| Compound | Symmetry | Method | Result |
|---|---|---|---|
| thallium manganese sulfide (Tl4MnS3) | No. 156 | r²SCAN | largest atomic moment 4.10 μB; magnetisation 0.00 T; lead of parallel spins over the best other order -210 meV per magnetic atom |
| sodium titanium chloride (Na2TiCl4) | No. 55 | PBE | largest atomic moment 1.50 μB; magnetisation 0.14 T; lead of parallel spins over the best other order 0.0 meV per magnetic atom |
| NiBe2 intermetallic | No. 139 | r²SCAN | largest atomic moment 0.36 μB; magnetisation 0.16 T; size of the spin polarisation at Fermi level 14 %; lead of parallel spins over the best other order 4.5 meV per magnetic atom |
| ordered Zr0.25Ti0.75Fe2 | No. 115 | r²SCAN | largest atomic moment 2.51 μB; magnetisation 0.97 T; size of the spin polarisation at Fermi level 6 % |